DFT results

Q: What does r2SCAN+rVV10 give for the reaction Ru(tmm)(CO)3 → Ru(tmm)(CO)2* + CO (Ru(tmm)(CO)3 = tricarbonyl(trimethylenemethane)ruthenium) at a full inhibitor layer of phenol (bound by phenol + OH* → C6H5O* + H2O; 4.1 per nm²), less one molecule per cell, on a-SiO₂ (4.1 OH/nm²) (1.45 nm² supercell) (remark: not checked against measurements; from a constrained structure, not a true saddle; one patch of a glass that a learned potential made; the constraint may raise the top; the slab has a lower form)?
A: The E_TS relative to the separated reactants is 2.17 eV, the activation energy from the adsorbed state is 2.80 eV and the increase in TS energy caused by the inhibitor, relative to the uninhibited surface, each at its best site is 1.13 eV.